Calculated properties

Within r2SCAN-L, BaSrCaWO6 (No. 8) (remark: doubtful: the cell and its end members may not have kept one structure) is found to have an energy of mixing ΔE_mix (reference states: Ba2CaWO6 and Sr2CaWO6, both in space group C2/m) of 7.484 meV per atom.